DFT results

compound & symmetry & system & method & result \\
\hline
Bi2ZnNd & P4/nmm, No. 129 & (101) surface & r²SCAN+rVV10 & vacuum work function 4.24 eV \\
Zn2Ge2AsP3 & C2 & (40-1) surface & r2SCAN & E_surf 0.88 J/m2 \\
CrLaOS2 & Pnma, No. 62 & - & r2SCAN & net magnetic moment μ 0.60 μ_B/atom \\
CrScOSe2 & Pnma, No. 62 & - & r2SCAN & compression modulus 71 GPa \\
3R-ScAgO2 & - & - & HSE06 & formation enthalpy -2.39 eV atom⁻¹ \\
BiIn4Te3 & I4/mmm & start: PBEsol & G₀W₀@PBEsol & excited-electron lifetime at 2 eV from one-shot GW on top of PBEsol 13.0 fs; electron λ_inel (2 eV, G₀W₀ on PBEsol) 10.1 nm; τh at 2 eV (G₀W₀, PBEsol starting point) 7.1 fs; hole λ_inel (2 eV, G₀W₀ on PBEsol) 4.7 nm; electron λ_inel (5 eV, G₀W₀ on PBEsol) 2.2 nm \\
CdMg3O4 & Pmn21, No. 31 & - & perturbation theory (r²SCAN) & high-frequency dielectric constant used as input to AMSET 3.3 \\
ZnPt4Sr2Si3 & P-4m2, No. 115 & (112) surface & r2SCAN & vacuum work function 3.52 eV \\
Pb2AuRb & Cmcm, No. 63 & - & r2SCAN & net magnetic moment μ 0.00 μ_B/atom \\
RhNiHf4 & F-43m, No. 216 & - & r2SCAN & mass density 13.04 g/cc; energy above the convex hull of competing phases -2 meV/atom; cohesion energy 6.41 eV atom⁻¹; total DOS at the Fermi energy 0.99 per eV per atom \\
Pa2Pd2Sn & P4/mbm & - & r2SCAN & formation enthalpy -0.56 eV atom⁻¹ \\
ScTe5 & Cmcm & - & vdW-DF-cx & net magnetic moment μ 0.00 μ_B/atom \\
ZnAlSbTe & R3m & - & r²SCAN with the gap of HSE06, with independent particles & k (film, λ = 193 nm) 2.57; refractive index n of the film at 193 nm 1.36 \\
C3S & P63mc, No. 186 & - & r2SCAN & electronic contribution to the dielectric constant from r2SCAN 3.01 \\
bismuth orthoborate & P21/c, No. 14 & - & HSE06 & calculated lowest direct bandgap 4.43 eV; calculated E_gap with SO coupling 3.95 eV \\
wolframite-type scandium orthotantalate & P2/c, No. 13 & temperature: 300, mass of: Ta, mass: 92.9 & Boltzmann equation in r²SCAN, with Ta's mass set to 92.9 & orientation-averaged phonon thermal conductivity at 300 K from the Boltzmann transport equation using r²SCAN and a modified mass for one element 10.42 W/m·K; largest eigenvalue of κ_lat (r2SCAN, phonon BTE, T = 300 K, one element's mass altered) 12.82 W/m·K; lowest directional κL at 300 K (r2SCAN, phonon BTE, mass of one element altered) 7.73 W/m·K; ratio of κph along the most conductive direction to that along the least conductive at 300 K with one element assigned a different mass (Boltzmann transport, r²SCAN meta-GGA) 1.66; mean phonon thermal conductivity of the isotopically pure crystal at 300 K from the Boltzmann transport equation in r2SCAN, with the mass of one element altered 10.42 W/m·K; average frequency-normalised phonon broadening at 300 K from Boltzmann transport in r2SCAN with a modified mass for one element 1.60 % \\